Calculated properties

| compound | space group | system | method | remark | result |
|---|---|---|---|---|---|
| Ge3Sn (11-20) | P3m1 | 8.3 Å film, hydrogen-capped | r2SCAN meta-GGA | - | surface energy γ relative to the bulk crystal and gas-phase H2 0.314 J/m^2 |
| MoReSe4 | Cm | 2D sheet, 2 layers | optB88-vdW | - | density of states within about 0.2 eV of the Fermi energy 0.429 states/eV per atom |
| Be3Y2As4 | P-6m2 | - | rSCAN | doubtful | density of states within about 0.4 eV of the Fermi energy 0.192 states/eV per atom |
| Sc3InAlN5 | Imm2 | - | r2SCAN meta-GGA | - | hole effective mass (harmonic mean over directions) 0.492 m_0 |